{"formula": "NiPdPt2Si4", "sg": "Pm", "case": "-1% biaxial strain in the (010) plane", "xc": "PET-OMat-S (machine-learned potential)", "cell volume per atom [Å³/atom]": 14.4}
{"formula": "Ga3InN2As2", "sg": "Pm", "xc": "SevenNet-l3i5 (machine-learned potential)", "Voigt–Reuss–Hill shear modulus [GPa]": 23.62, "polycrystalline Young's modulus (Hill) [GPa]": 63.23, "Voigt-Reuss-Hill Poisson ratio ν_VRH": 0.339, "empirical-model Hv [GPa]": 3.566, "vL (polycrystal) [km/s]": 4.143, "transverse elastic wave velocity in the polycrystal [km/s]": 2.046}